cubic aluminum nitride in F$\bar{4}$3m, neutral native nitrogen interstitial, 54-atom supercell
functional: DFT (PBE)
largest shift of a host atom: 0.562 Å

rhombohedral NaLiSbNbO$_{6}$ in R3, antimony-site titanium, 1-in-4 replacement
functional: DFT (PBEsol)
remark: doubtful
net spin moment of the cell: 0.098 μB
largest spin moment on one atom: 0.007 μB

rhombohedral indium fluoride in R$\bar{3}$c, indium-site gallium, 1-in-8 replacement
functional: HSE06@PBE
computed widest gap near the Fermi level: 6.013 eV
computed gap between filled and empty levels: 6.013 eV
experimental value: undoped InF3 (R-3c): band gap = 8.2 eV

orthorhombic NiTiSi$_{2}$(100) slab in Pmn2$_{1}$, 9.5 Å thick film
functional: revPBE
remark: doubtful: it includes the strain energy of another functional's geometry
surface energy: 1.17 J/m²

orthorhombic Hf$_{3}$CN$_{2}$ in Immm
functional: MACE-MPA-0 (machine-learned potential)
volume: 11.9 Å³ per atom

tetragonal In$_{4}$SbAsP$_{2}$ in P$\bar{4}$2m
functional: GFN1-xTB (tight binding)
highest zone-centre vibration of the computed cell: 321.9 cm⁻¹

trigonal Cd$_{2}$CaAs$_{2}$ in P$\bar{3}$m1, neutral cadmium-on-arsenic antisite, 30-atom supercell
functional: DFT (LDA)
remark: doubtful: a missing or small moment may come from starting with too little spin, or none
net spin moment of the cell: 0.000 μB
largest spin moment on one atom: 0.000 μB

rhombohedral zinc germanium nitride(10$\bar{1}$0) slab in R$\bar{3}$m, 4.3 Å thick film
functional: DFT (PBE)
work function: 5.12 eV